rev-vdW-DF2 predicts that the reaction Ru(C2H5)Cp(CO)2* → Ru(C2H5)Cp(CO)* + CO* on Ru(0001) precovered with 5.0 C2H5 per nm² (1.59 nm² cell) (remark: this method missed its lab check on clean surfaces' barriers; the layer rearranges into a higher form than its reference, and a lower one may exist; the search may have missed a lower arrangement of the layer) has a transition-state energy relative to the adsorbed reactant of 0.64 eV and a transition-state energy relative to the gas-phase reactant of -0.49 eV.
r2SCAN+rVV10//rev-vdW-DF2 predicts that the reaction CH3CCCCH2* → CH3CCCCH* + H* on Mo(110) (remark: the same calculation in rev-vdW-DF2 missed its lab check) has a transition-state energy relative to the adsorbed reactant of 0.34 eV.